Calculations on Sc6Lu2SbAs7 (Imm2, #44) (+2% uniaxial strain along [010], other dimensions held) with DFT (r2SCAN) yield a mean nearest-neighbour (NN) spacing of 2.767 angstrom, a distance from antimony to the closest atom in its first coordination shell of 2.826 angstrom and a d_max from Sb to its first coordination shell of 2.910 angstrom.

With DFT (r2SCAN), we obtain for Ga2TeS (P4/mmm, #123) (at 4 GPa) a DOS within ~0.2 eV of EF of 0.314 states/eV per atom and a Fermi velocity averaged over the Fermi surface of 9.465 10⁵ m/s.

Calculations on intermetallic Rh5Cu2 (Immm, #71) with r²SCAN+D3(BJ)-ATM (remark: doubtful: the average over energy may be far from the value at the Fermi level itself, and can even change the other way) yield a DOS within ~0.2 eV of EF of 1.256 states/eV per atom.

With HSE03, we obtain for intermetallic Cr2NiZn (P4/mmm, #123) a calculated energy band gap of 0.0 eV.

With DFT (r2SCAN), we obtain for GaSrB2O6 (R-3, #148) a DOS within ~0.2 eV of EF of 0.718 states/eV per atom.

Calculations on Zn5SeTe4 (Cm, #8) (+2% uniaxial strain along [001]) with Stillinger-Weber (force field) yield an E(ε) − E(0) of 2.563 meV atom⁻¹ and an axial stress under uniaxial loading (tensile positive) of 1.522 GPa.

With hybrid DFT (HSE06), we obtain for Hf2TlC (P63/mmc) (-3% uniaxial strain along [0001]) a DOS within ~0.2 eV of EF of 0.174 states/eV per atom.

With DFT (r2SCAN), we obtain for InGa3PSb3 (Amm2) (+3% biaxial strain in the (100) plane) a reflectance (589 nm) of 40.36 %, a n(589 nm) of 4.014, a k (589 nm) of 1.335, a n(193 nm) of 0.895 and a k (193 nm) of 2.302.

Calculations on ZnCuRhY3Mg3 (P-62c, #190) (+3.38% shear strain between [1-100] and [11-20]) with PET-MAD-S 1.6 (machine-learned potential) yield an E(ε) − E(0) of 2.072 meV atom⁻¹ and a shear stress τ of 0.898 GPa.

With BEEF-vdW, we obtain for intermetallic Ta4Pd (I4/m, #87) (at 10 GPa) a DOS within ~0.2 eV of EF of 0.892 states/eV per atom.

With DFT (LDA), we obtain for Zn3Mg3S4Se2 (P3m1, #156) (+2% uniaxial strain along [1-100]) a calculated smallest valence-to-conduction band gap at the same k-point of 1.887 eV.

Calculations on C16H11BrO (P21/c) (at 2 GPa) with rVV10 (remark: doubtful: the cell isn't fully relaxed) yield a direction-averaged hole mass mh (harmonic mean) of 3.120 mₑ.

With PET-OMat-S (machine-learned potential), we obtain for Al5N2As3 (R3m, #160) a GH of 33.51 GPa, a Young's modulus E in the Hill approximation of 88.95 GPa, an elastic tensor component C11 of 116.0 GPa, an elastic tensor component C12 of 65.87 GPa, an elastic tensor component C13 of 55.51 GPa and an elastic tensor component C33 of 202.5 GPa.

With MACE-MPA-0 (machine-learned potential), we obtain for intermetallic TiNb5NiPt (Pmm2, #25) (-0.75% biaxial strain in the (100) plane) a volume of 17 Å^3/atom.

Calculations on ZnCdSSe (P63mc, #186) with Stillinger-Weber (force field) yield a volume of 24 Å^3/atom.

With DSH, we obtain for scandium gallium aluminum nitride (Sc2GaAlN4) (I-4, #82) (-3% uniaxial strain along [110]) a calculated smallest valence-to-conduction band gap at the same k-point of 4.691 eV.

Calculations on intermetallic Co2Ir3NiAl6 (Pm, #6) with DFT-PBEsol yield a net spin moment of 0.0 μB/atom.

With DFT (r2SCAN), we obtain for intermetallic TaW4Mo5 (P4/mmm, #123) (remark: doubtful: two programs disagree under PBEsol) a reflectance (589 nm) of 55.10 %, a n(589 nm) of 3.597, a k (589 nm) of 3.303 and a k (193 nm) of 3.425.

With DFT (r2SCAN), we obtain for 6H-silicon carbide (P63mc, #186) (started as P63mc (form 2)) a density ρ of 3.225 g/cc, a mean nearest-neighbour (NN) spacing of 1.885 angstrom, a lattice parameter along the a axis of 3.078 angstrom, a c-axis length of 15.10 angstrom and a shortest interatomic distance involving Si of 1.884 angstrom. As measured, SiC (P63mc) has a density of 3.217 g/cm³ (6H, X-ray) and a = 3.08, c = 15.12 Å (6H, 298 K).

Calculations on intermetallic Y4PtGa3 (Imm2, #44) (at 0.5 GPa) with DFT (r2SCAN) yield a DOS within ~0.2 eV of EF of 0.613 states/eV per atom.

With hybrid DFT (HSE06), we obtain for Ba3P2O2Te6 (P-3m1, #164) a calculated smallest valence-to-conduction band gap at the same k-point of 0.451 eV.

Calculations on Al8N2P4SbAs (Amm2) (-0.75% uniaxial strain along [001]) with DFT (r2SCAN) yield a DOS within ~0.4 eV of EF of 0.040 states/eV per atom, an E(ε) − E(0) of 0.265 meV atom⁻¹ and an axial stress under uniaxial loading (tensile positive) of -0.605 GPa.

With MACE-MPA-0 (machine-learned potential), we obtain for Hf3ZrSb4O2 (Amm2) a volume of 33 Å^3/atom.

Calculations on titanium tungsten aluminum carbide (TiW2AlC2) (P63/mmc, #194) with DFT (r2SCAN) yield a calculated energy band gap of 0.0 eV.